With r2SCAN, we obtain for Y₄CuAu₃ (Pmm2, no. 25) a V/N of 23.3 Å³/atom.
Calculations on Mg₅Sn₂ (Ibam, no. 72) with r2SCAN yield a shear modulus of elasticity of 14.0 GPa, an E-modulus of 38.3 GPa, a ν of 0.36, a mass density of 3.69 g/cc, a bulk modulus (K) of 46.4 GPa and a universal anisotropy of 0.52.
Calculations on AsSeS (C2/m, no. 12) with HSE06 yield a theoretical band gap of 0.72 eV.
With r2SCAN, we obtain for Sc₂CuAl (Amm2, no. 38) a magnetic moment of 0.14 μ_B/atom.
Calculations on SrLaSn2 (P4/mmm) with r2SCAN yield a number of electrons in occupied 5p states per Sn atom of 3.1 and a centroid of the occupied Sn 5p PDOS (E_F = 0) of -1.87 eV.
Calculations on La₂IrCu (P4/mmm, no. 123) with r2SCAN yield an intraband plasma frequency of 4.80 eV, an rms band velocity at the Fermi level of 5.51 ×10⁵ m/s, a ρλ of 12.3 ×10⁻¹⁶ Ω m², a minimum plasma frequency of 4.21 eV, a maximum plasma frequency of 5.06 eV and a ρλ product along the best axis of 10.9 ×10⁻¹⁶ Ω m².
Calculations on Hf₄GeN₂ (Cmcm, no. 63) with r2SCAN yield a Hf-5d N(E_F) per eV per Hf atom of 0.54, a Ge-4s N(E_F) per eV per Ge atom of 0.011, a Ge-4p N(E_F) per eV per Ge atom of 0.083 and a N-2p N(E_F) per eV per N atom of 0.082.
With r2SCAN+rVV10, we obtain for Tl3Bi3PaS8 (R-3m) an average Bader volume per Tl atom of 30.8 Å³, an average Bader volume per Bi atom of 22.1 Å³, an average Bader volume per Pa atom of 20.2 Å³ and an average Bader volume per S atom of 29.7 Å³.
Calculations on Fe₃NiPd₁₂ (P4/mmm, no. 123) with r2SCAN yield a DOS(E_F) of 0.68 per eV per atom.
With HSE06, we obtain for Fe₂O(BO₃) (Pmc2₁, no. 26) a theoretical direct band gap of 0.76 eV.
Calculations on Sr₂PtO₄ (Pbam, no. 55) with r2SCAN yield a compression modulus of 112 GPa.
Calculations on LaY2Mg3Ir3 (Amm2) with r2SCAN yield a number of electrons in occupied 5d states per La atom of 2.5, a centroid of the occupied La 5d PDOS (E_F = 0) of -2.63 eV, a number of electrons in occupied 4f states per La atom of 0.2, a centroid of the occupied La 4f PDOS (E_F = 0) of -1.90 eV, a number of electrons in occupied 4d states per Y atom of 2.1 and a centroid of the occupied Y 4d PDOS (E_F = 0) of -2.54 eV.
With r2SCAN+U, we obtain for BaMgCrF7 (P21/c) a theoretical direct band gap of 4.11 eV.
With r2SCAN, we obtain for KMnTiSe₃ (P1̄, no. 2) a m_e* of 1.20 mₑ.
With r2SCAN, we obtain for BaAg₃Al₂ (Cmcm, no. 63) a 400–700 nm absorption cross section per volume of a sphere in water in the small-particle limit of 20 μm²/μm³ and a 700–1350 nm absorption cross section per volume of a sphere in water in the small-particle limit of 5.6 μm²/μm³.
With r2SCAN, we obtain for SrPd₂Sb₂ (P2₁/m, no. 11) a number of electrons in occupied 4d states per Pd atom of 9.4, a centroid of the occupied Pd 4d PDOS (E_F = 0) of -3.29 eV, a number of electrons in occupied 5s states per Sb atom of 1.7, a centroid of the occupied Sb 5s PDOS (E_F = 0) of -9.60 eV, a number of electrons in occupied 5p states per Sb atom of 3.7 and a centroid of the occupied Sb 5p PDOS (E_F = 0) of -3.26 eV.